DFT results

Within r2SCAN-L, Cd3HgTl4Cl4 (I-42m) (+2.4% biaxial strain in the (001) plane) is found to have a calculated VBM–CBM gap of 0.00 eV.
Ta2Mo2CN (P-3m1) was studied in vdW-DF3-opt1, where its calculated VBM–CBM gap equals 0.00 eV.